Computed values

| Formula | Symmetry | Case | Functional | Remark | Specific surface energy [J m-2] |
|---|---|---|---|---|---|
| CuGe2As3 | Cc, No. 9 | (010) surface plane, thickness t = 17.8 Å | r2SCAN | - | 0.74 |
| TaGeSb | P4/nmm, No. 129 | (100) surface plane, thickness t = 11.1 Å | r2SCAN | - | 1.52 |
| Gd3CuO6 | P-1, No. 2 | (110) surface plane, thickness t = 5.9 Å | r2SCAN | doubtful: the cells may differ in a second way, such as a distortion that only some of them made, so their differences needn't come from the stated change | 0.95 |
| Pd3AsSe | C2/m, No. 12 | (100) surface plane, thickness t = 15.3 Å | OFR2 | doubtful: it includes the strain energy of another functional's geometry | 0.60 |
| ordered Sc0.5In0.5N | P3m1, No. 156 | (11-20) surface plane, thickness t = 5.3 Å | N12 | doubtful: it includes the strain energy of another functional's geometry | 1.45 |
| AgIBr2 | C2/m | (100) surface, 14.7 Å film | LDA (VWN) | doubtful: it includes the strain energy of another functional's geometry | 0.16 |
| Sc5GaN6 | C2/m | (010) surface, 4.7 Å film | r2SCAN | - | 3.23 |
| Ag4Al5 | P-1 | (100) surface, 4.0 Å film | EAM (force field) | - | 1.23 |
| Ca2Pt2In | C2/c, No. 15 | (010) surface plane, thickness t = 8.5 Å | r2SCAN | - | 0.96 |
| Mg2Zn3S4Se | I-4m2 | (100) surface, 3.9 Å film | r2SCAN | - | 0.47 |
| Sc4FeCo3 | I4/mmm, No. 139 | (100) surface plane, thickness t = 8.7 Å | HISS | doubtful: it includes the strain energy of another functional's geometry | -0.10 |
| AgAu3Sn | C2/c, No. 15 | (010) surface plane, thickness t = 14.8 Å | PBEsol | - | 1.07 |